## hexagonal Ru (P6_3/mmc), in tension along [2-1-13], other stresses relaxed
r2SCAN results
remark: this method missed its lab check; in r2SCAN an instability sets in before the peak
ideal tensile strength (first maximum of the true stress): 32.1 GPa
σ_ideal/E: 0.061

## hexagonal HfB2 (P6/mmm), AlB2-type structure, in tension along [0001], other stresses relaxed
RPBE results
remark: the same calculation in r2SCAN missed its lab check
ideal tensile strength (first maximum of the true stress): 53.1 GPa

## W (Im-3m), ordered alloy with Zr substituting for 1 of 16 W atoms, neutral W15Zr cell of symmetry Pm-3m, in tension along [100], other stresses relaxed
PBEsol results
remark: not checked against measurements; earlier instabilities weren't tested
ideal tensile strength (first maximum of the true stress): 28.9 GPa
engineering tensile strain at peak stress: 15 %
relative change in theoretical tensile strength σth vs. the pure host: -3.0 %

## perfect crystal of L12 Al3Sc, pulled normal to (210) at 0 K with the lateral lattice held and no shear, in its smallest cell, which allows no slip
RPBE results
remark: not checked against measurements
σ_ideal (peak normal tensile stress): 14.5 GPa

## cubic AlNi3 (Pm-3m), L12 structure, in tension along [100], other stresses relaxed
r2SCAN results
remark: the same calculation in PBEsol missed its lab check; in PBEsol an instability sets in before the peak
ideal tensile strength (first maximum of the true stress): 36.2 GPa

## hexagonal BN (P6_3/mmc), layered hexagonal structure, in tension along [2-1-10], other stresses relaxed
r²SCAN+rVV10 results
remark: this method missed its lab check; in r2SCAN+rVV10 an instability sets in before the peak
ideal tensile strength (first maximum of the true stress): 116.8 GPa
σ_ideal/E: 0.132

## SiC (F-43m), in tension along [210], other stresses relaxed
PBEsol results
remark: the same calculation in r2SCAN missed its lab check
ideal tensile strength (first maximum of the true stress): 57.6 GPa

## cubic InAs (F-43m), under a constant hydrostatic tension of 2 GPa, in tension along [111], other stresses relaxed, stress and strain counted from the hydrostatic state
HSE06 on r²SCAN geometries results
remark: not checked against measurements
estimated ideal tensile strength σ_ideal at the r2SCAN peak-stress strain: 7.95 GPa

## hexagonal AlV2C (P6_3/mmc), MAX-phase structure, in tension along [0001], other stresses relaxed
PBEsol results
remark: the same calculation in r2SCAN missed its lab check
ideal tensile strength (first maximum of the true stress): 33.5 GPa

## cubic BaF2 (Fm-3m), fluorite-type structure, in tension along [110], other stresses relaxed
RPBE results
remark: the same calculation in r2SCAN missed its lab check; in r2SCAN an instability sets in before the peak
ideal tensile strength (first maximum of the true stress): 5.59 GPa

## cubic HfN (Fm-3m), in tension along [110], other stresses relaxed
PBEsol results
remark: the same calculation in r2SCAN missed its lab check; in r2SCAN an instability sets in before the peak
ideal tensile strength (first maximum of the true stress): 50.5 GPa

## tetragonal SnO (P4/nmm), litharge structure, in tension along [001], other stresses relaxed
rev-vdW-DF2 results
remark: the same calculation in r2SCAN+rVV10 missed its lab check
ideal tensile strength (first maximum of the true stress): 1.67 GPa

## hexagonal NbSi2 (P6_222), C40 structure, in tension along [10-10], other stresses relaxed
RPBE results
remark: the same calculation in r2SCAN missed its lab check
ideal tensile strength (first maximum of the true stress): 23.5 GPa

## cubic TaC (Fm-3m), in tension along [110], other stresses relaxed
r2SCAN results
remark: this method missed its lab check; in r2SCAN an instability sets in before the peak
ideal tensile strength (first maximum of the true stress): 63.4 GPa
σ_ideal/E: 0.120

## Cu (Fm-3m), ordered alloy with W on 1 of 16 Cu sites, neutral Cu15W cell of symmetry Im-3m, in tension along [110], other stresses relaxed
RPBE results
remark: not checked against measurements; earlier instabilities weren't tested
ideal tensile strength (first maximum of the true stress): 4.04 GPa
engineering tensile strain at peak stress: 7.5 %
relative change in theoretical tensile strength σth vs. the pure host: -8.9 %

## cubic NbN (Fm-3m), under a constant hydrostatic tension of 2 GPa, in tension along [111], other stresses relaxed, stress and strain counted from the hydrostatic state
RPBE results
remark: not checked against measurements; in r2SCAN the structure is unstable, or nearly so, even before it's strained; another distortion may set in much earlier; earlier instabilities weren't tested
ideal tensile strength (first maximum of the true stress): 86.9 GPa
engineering tensile strain at peak stress: 50 %